DFT results

r2SCAN meta-GGA run on orthorhombic BeB₂N₂ in No. 58 finished: shear modulus = 141.2 GPa, Young's modulus = 355 GPa
r2SCAN meta-GGA run on Zn3MoO6 in C2 finished: shear modulus = 28 GPa, Young's modulus = 79 GPa